When near-interface Fe_Ga with added H in a-SiO2/a-InGaZnO4 (model 2) (4.1 Å into the a-InGaZnO4 from interface 1) is calculated with DFT (r2SCAN) (remark: one site in one model; the glass itself may hold the carrier; an unsure charge correction; the same calculation in HSE06 missed its lab check), the thermodynamic transition level ε(+2/+1) relative to the valence band maximum of amorphous InGaZnO4 is 0.71 eV.
We ran r2SCAN+rVV10 on TiI4 adsorbed on bare Cu(111) (coverage 1.14 per nm², intact) and found that its surface distortion energy is 0.21 eV, its E(adsorbate in adsorbed geometry) − E(relaxed free adsorbate) is 3.14 eV, its ΔE_int of the deformed adsorbate and slab is -6.40 eV, its nonlocal correlation contribution to the adsorption energy (dispersion) is -1.06 eV, its ΔZPE_ads is -0.01 eV and its highest normal-mode wavenumber of the adsorbate in the harmonic approximation is 276 cm⁻¹.